[PBE, for the best-conducting or the mean polarisation] Cs2AuC6 (P-3m1), wavelength: 633, thickness: 10: energy of the lowest plasmon for the best-conducting or the mean polarisation = 1.75 eV
[HSE06] GeB2O5 (Pna2_1): computed least direct gap = 7.18 eV
[r2SCAN] BaPdAl (Pbcm): magnetic moment = 0.00 μB/atom
[r2SCAN] LiBF4 (I-4): electronic permittivity = 1.62
[r2SCAN+rVV10] CdSiP2 (Pca2_1): magnetic moment = 0.00 μB/atom
[r2SCAN, of the electrons alone, at long wavelengths] BaHSBr (R3m): birefringence = 0.044, refractive index = 1.756
[phonons alone in r2SCAN, at 300 K] Sc3BBi (Pm-3m): mean free path of electrons at 300 K in r2SCAN = 5.5 nm
[r2SCAN] Sr3Ga2TiO8 (Pca21): density = 5.36 g/cm³, energy above competing phases = 22 meV/atom, cohesive energy = 5.64 eV/atom